Calculated properties

Formula; Case; Functional; Remark; Electronic contribution to the permittivity along a; Optical dielectric constant along the b axis; ε^∞_cc
rock-salt MgO with 2 Sc for Mg and 2 Li for Mg in 16 formula units; lowest arrangement found, stress-free, space group C2/m, pseudocubic axes a ≤ b ≤ c; DFT (LDA); the same calculation in PBEsol on the r2SCAN+rVV10 structure missed its lab check; 3.43; 3.40; 3.40
16-formula-unit rock-salt MgO supercell with 1 Sc_Mg and 1 N_O; stress-free I4mm structure, most stable ordering found, pseudocubic frame with a ≤ b ≤ c; PBEsol on r2SCAN+rVV10 geometries; this method missed its lab check; 3.38; 3.38; 3.50
anatase-phase TiO2/SnO2 superlattice with (001) interfaces; 5/1 cation-plane stacking, zero stress, I-4m2, ideal anatase axes a ≤ b; PBEsol on r2SCAN+rVV10 geometries; this method missed its lab check; 6.36; 6.36; 5.82
perovskite SrZrO3 with 1 Al for Zr and 1 Nb for Zr in 8 formula units; lowest arrangement found, stress-free, space group P-1, pseudocubic axes a ≤ b ≤ c; DFT (LDA); the same calculation in PBEsol on the r2SCAN+rVV10 structure missed its lab check; 4.70; 4.71; 4.70
perovskite GdScO3; (111) film at -2% biaxial strain, space group P21/c, pseudocubic axes a ≤ b ≤ c; PBEsol on r2SCAN+rVV10 geometries; this method missed its lab check; 4.67; 4.95; 4.95
rock-salt MgO with 1 Cd for Mg in 16 formula units; stress-free, space group Im-3m, pseudocubic axes a ≤ b ≤ c; PBEsol on r2SCAN+rVV10 geometries; this method missed its lab check; 3.32; 3.32; 3.32
rutile TiO2 with 1 Ti replaced by B and 1 O by F in a supercell of 16 formula units; space group P1, lowest-energy configuration sampled, fully relaxed at zero pressure, a ≤ b in the parent rutile frame; DFT (PBEsol); "the same calculation in PBEsol on the r2SCAN+rVV10 structure missed its lab check; the rutile cell can't hold a distortion that may lower it"; 6.64; 6.69; 7.93
Ruddlesden-Popper Sr4Ti3O10 with 1 Sr replaced by K and 1 Ti replaced by Ta per 2 formula units; lowest-energy ordering found, relaxed to zero stress, SG C2, in-plane axes of the ideal Ruddlesden-Popper cell labeled a ≤ b; PBEsol on r2SCAN+rVV10 geometries; this method missed its lab check; 5.45; 5.45; 5.01
(110)-oriented SrZrO3/BaZrO3 perovskite superlattice; 1/1 cation-layer repeat, stress σ = 0, SG P42mc, axes apc ≤ bpc; DFT (LDA); the same calculation in PBEsol on the r2SCAN+rVV10 structure missed its lab check; 4.80; 4.80; 4.83